Calculated properties

CH₃C(CH)OH(ads) → CH₃C(CH)O(ads) + H(ads) on NiSi(111) with mixed Ni/Si termination was studied in rev-vdW-DF2, where its breaking O-H bond distance at the TS equals 1.28 Å, its imaginary frequency of the transition state (magnitude, rigid slab) equals 1222 cm^-1, its total net Bader charge of the adsorbed species in the TS geometry equals -1.96 e and its ZPE difference between transition state and initial state equals -0.18 eV.
the surface reaction HCOOH* + O* ⟶ HCOO* + OH* on the Ru(0001) slab was studied in rev-vdW-DF2, where its breaking O-H bond distance at the TS equals 1.23 Å, its hydrogen-oxygen distance in the activated complex (bond being formed) equals 1.20 Å, its imaginary frequency of the transition state (magnitude, rigid slab) equals 793 cm^-1, its total net Bader charge of the adsorbed species in the TS geometry equals -1.02 e and its ZPE difference between transition state and initial state equals -0.13 eV.